Simulation summary

crystal; system; functional; remark; result
gaseous CF2=CH; name: 2,2-difluorovinyl radical; CCSD(T)//ωB97X-D3(BJ); -; AEA 1.93 eV
gaseous ZrCp(OH)3; name: (cyclopentadienyl)trihydroxozirconium; r2SCAN-D4//ωB97X-D3(BJ); "not checked against measurements; the ion is at best metastable"; "AEA -0.35 eV; first VDE of the corresponding monoanion 0.84 eV"
gaseous In(MeCp); name: (methylcyclopentadienyl)indium; r2SCAN-D4//ωB97X-D3(BJ); "not checked against measurements; more diffuse functions might bind the anion more; the ion is at best metastable"; "AEA -0.10 eV; first VDE of the corresponding monoanion 0.23 eV"
gaseous AlH(NMe2)2; name: bis(dimethylamido)hydridoaluminium; CCSD(T)//ωB97X-D3(BJ); "not checked against measurements; the ion is at best metastable"; "AEA -0.19 eV; first VDE of the corresponding monoanion 0.77 eV"
gaseous GaMe2(NHtBu); name: (tert-butylamido)dimethylgallium; ωB97M-V//ωB97X-D3(BJ); "not checked against measurements; the ion is at best metastable"; "AEA -0.25 eV; first VDE of the corresponding monoanion 0.61 eV"
gaseous CF3CF2CH3; name: 1,1,1,2,2-pentafluoropropane; CCSD(T)//ωB97X-D3(BJ); "not checked against measurements; the ion is at best metastable"; "AEA to a markedly elongated anion structure -1.01 eV; vertical detachment energy (VDE) of the highly stretched anion 2.28 eV"
gaseous ZrI2; name: zirconium diiodide; B2GP-PLYP-D3(BJ)//ωB97X-D3(BJ); "not checked against measurements; a ground state's spin is unsure"; AEA 1.59 eV
gaseous GaHEt2; name: diethylhydridogallium; r2SCAN-D4//ωB97X-D3(BJ); "not checked against measurements; the ion is at best metastable"; "AEA 0.17 eV; first VDE of the corresponding monoanion 0.86 eV"
gaseous CF3Cl; name: chlorotrifluoromethane; PBE0-D3(BJ)//ωB97X-D3(BJ); not checked against measurements; "AEA to a markedly elongated anion structure 0.44 eV; vertical detachment energy (VDE) of the highly stretched anion 3.19 eV"
gaseous AlMe2(NEtMe); name: (ethylmethylamido)dimethylaluminium; B2GP-PLYP-D3(BJ)//ωB97X-D3(BJ); "not checked against measurements; the ion is at best metastable"; "AEA -0.25 eV; first VDE of the corresponding monoanion 0.41 eV"
gaseous Ti(NHMe)3; name: tris(methylamido)titanium; ωB97M-V//ωB97X-D3(BJ); "not checked against measurements; the ion is at best metastable; a ground state's spin is unsure"; AEA -0.14 eV
gaseous C5F9 (SMILES F[C]1C(F)(F)C(F)(F)C(F)(F)C1(F)F); -; ωB97M-V//ωB97X-D3(BJ); not checked against measurements; AEA 3.15 eV
gaseous SF3Cl; name: chlorotrifluorosulfur; ωB97M-V//ωB97X-D3(BJ); -; AEA 2.23 eV
gaseous S2F10; name: disulfur decafluoride; PBE0-D3(BJ)//ωB97X-D3(BJ); this method's mean absolute error is over its lab check's limit; AEA 3.31 eV
gaseous Fe(CO)2; name: dicarbonyliron; ωB97M-V//ωB97X-D3(BJ); "not checked against measurements; the double hybrid and the other functionals disagree; a ground state's spin is unsure; spin-contaminated"; "AEA 0.87 eV; first VDE of the corresponding monoanion 1.02 eV"
gaseous ZnEt(NiPr2); name: (diisopropylamido)(ethyl)zinc; PBE0-D3(BJ)//ωB97X-D3(BJ); "not checked against measurements; the ion is at best metastable"; "AEA -0.37 eV; first VDE of the corresponding monoanion 0.41 eV"
gaseous SOBr; name: bromooxosulfur; r2SCAN-D4//ωB97X-D3(BJ); "not checked against measurements; a ground state's spin is unsure"; "AEA 1.96 eV; first VDE of the corresponding monoanion 3.71 eV"
gaseous Mo(NtBu)2(OH)2; name: bis(tert-butylimido)dihydroxomolybdenum; B2GP-PLYP-D3(BJ)//ωB97X-D3(BJ); not checked against measurements; "AEA 0.44 eV; first VDE of the corresponding monoanion 1.48 eV"
gaseous SiF2ClI; name: chlorodifluoroiodosilane; B2GP-PLYP-D3(BJ)//ωB97X-D3(BJ); not checked against measurements; "AEA 0.94 eV; first VDE of the corresponding monoanion 2.70 eV"
gaseous HfH(NMe2)3; name: tris(dimethylamido)hydridohafnium; PBE0-D3(BJ)//ωB97X-D3(BJ); "not checked against measurements; more diffuse functions might bind the anion more; the ion is at best metastable"; "AEA -0.59 eV; first VDE of the corresponding monoanion 0.22 eV"
gaseous CF3SO3; -; ωB97M-V//ωB97X-D3(BJ); not checked against measurements; AEA 5.32 eV
gaseous Nb(NMe2)4; name: tetrakis(dimethylamido)niobium; B2GP-PLYP-D3(BJ)//ωB97X-D3(BJ); "not checked against measurements; a ground state's spin is unsure; the ion is at best metastable"; "AEA -0.37 eV; first VDE of the corresponding monoanion 0.08 eV"
gaseous W(CO)3(NCMe); name: (acetonitrile)tricarbonyltungsten; ωB97M-V//ωB97X-D3(BJ); not checked against measurements; AEA 1.55 eV
gaseous Ir(OMe); name: methoxoiridium; B2GP-PLYP-D3(BJ)//ωB97X-D3(BJ); "not checked against measurements; a ground state's spin is unsure; spin-contaminated"; AEA 1.26 eV
gaseous SiCl2(NH2)2; name: diaminodichlorosilane; B2GP-PLYP-D3(BJ)//ωB97X-D3(BJ); "not checked against measurements; the ion is at best metastable"; "AEA -0.19 eV; first VDE of the corresponding monoanion 2.10 eV"
gaseous C3H3N2 (SMILES C1=C[N]N=C1); -; ωB97M-V//ωB97X-D3(BJ); not checked against measurements; AEA 2.88 eV
gaseous HfCl(NH2)3; name: triamidochlorohafnium; ωB97M-V//ωB97X-D3(BJ); "not checked against measurements; the ion is at best metastable; a dipole-bound anion wouldn't show in this basis"; AEA -0.37 eV
gaseous NiO; name: nickel monoxide; CCSD(T)//ωB97X-D3(BJ); "not checked against measurements; a ground state's spin is unsure"; "AEA 1.42 eV; first VDE of the corresponding monoanion 1.46 eV"
gaseous FeI(CO)4; name: tetracarbonyliodoiron; PBE0-D3(BJ)//ωB97X-D3(BJ); "not checked against measurements; the double hybrid and the other functionals disagree"; AEA 2.59 eV
gaseous RhMe(CO)4; name: tetracarbonyl(methyl)rhodium; PBE0-D3(BJ)//ωB97X-D3(BJ); "not checked against measurements; the ion is at best metastable"; "AEA 0.72 eV; first VDE of the corresponding monoanion 1.71 eV"
gaseous Al(CH2Ph)Cl; name: (benzyl)chloroaluminium; ωB97M-V//ωB97X-D3(BJ); not checked against measurements; AEA 1.91 eV
gaseous SF4CF3; -; ωB97M-V//ωB97X-D3(BJ); not checked against measurements; AEA 4.27 eV